DFT results

DFT (PBEsol) run on Rb2Cu2SSe (space group No. 38) finished: average volume per atom = 31 Å3/atom
r2SCAN meta-GGA run on Si6CSn2Ge3 (space group No. 5), (001) biaxial strain, ε = +0.8% finished: strain energy = 1.492 meV atom⁻¹, mean in-plane stress σ∥ (positive = tensile) = 1.426 GPa